Computed values

PBE predicts that the nickel zinc antimonide Ni9Zn7Sb8 in Fm-3m has a maximum atom-resolved spin moment of 0.000 μ_B.